r²SCAN predicts that KZn(CO3)F (P-6c2) has an rms atomic displacement of potassium per Cartesian direction at 0 K of 0.060 Å, an rms atomic displacement of zinc per Cartesian direction at 0 K of 0.044 Å, an rms atomic displacement of carbon per Cartesian direction at 0 K of 0.052 Å, an rms atomic displacement of oxygen per Cartesian direction at 0 K of 0.063 Å and an rms atomic displacement of fluorine per Cartesian direction at 0 K of 0.075 Å.